Calculated properties

the nitrogen vacancy with an added hydrogen atom near the interface of Al<sub>2</sub>SiO<sub>5</sub> deposited on GaN(0001) (1.5 Å from the Al<sub>2</sub>SiO<sub>5</sub>/Ga-face GaN(0001) interface (interface 1), on the GaN side) was studied in HSE (remark: one site in one model; a metastable level; the passivant doesn't stay bonded at the defect; includes a wider rearrangement of the stack; its depth differs with its charge; this method missed its lab check), where its thermodynamic charge-state transition energy (+4/+3) from the valence band top of GaN equals 2.69 eV and its thermodynamic charge-state transition energy (+3/+2) from the valence band top of GaN equals 0.91 eV.
an O vacancy near the interface of Al2O3 on GaN(0001) (1.1 Å into the amorphous Al2O3 from interface 1, the Ga face, (0001), of GaN against Al2O3) was studied in HISS (remark: one site in one model; a metastable level in HSE06; includes a wider rearrangement of the stack; a lower structure may be missing; the same calculation in HSE06 missed its lab check), where its thermodynamic charge-state transition energy (+2/+1) from the valence band top of GaN equals 3.00 eV.
interstitial H near the interface of SiO2 on GaN(1-100) (3.3 Å into the amorphous SiO2 from interface 1, bonded to 1 O at charge +1, bonded to 1 Si at charge -1) was studied in TASK (remark: one site in one model; a metastable level in HSE06; the same calculation in HSE06 missed its lab check), where its thermodynamic charge-state transition energy (0/-1) from the valence band top of GaN equals 0.73 eV.